DFT results

r²SCAN+rVV10 gives a single quintuple layer of Ga<sub>2</sub>SSe<sub>2</sub> in the α-In<sub>2</sub>Se<sub>3</sub> type with S-Ga-Se-Ga-Se atomic sheets from the bottom (uniform polarization switching at frozen lattice from the bottom-fourfold, top-sixfold state, s is the path length over every atom, polar form with fourfold metal below) (remark: not checked against measurements) a height of the middle anion above the metals' mean at s = 2.27 Å of -0.03 Å, a height of the middle anion above the metals' mean at s = 2.58 Å of -0.10 Å, a height of the middle anion above the metals' mean at s = 2.89 Å of -0.15 Å, a height of the middle anion above the metals' mean at s = 3.31 Å of -0.24 Å, a height of the middle anion above the metals' mean at s = 3.64 Å of -0.30 Å and a height of the middle anion above the metals' mean at s = 3.96 Å of -0.33 Å.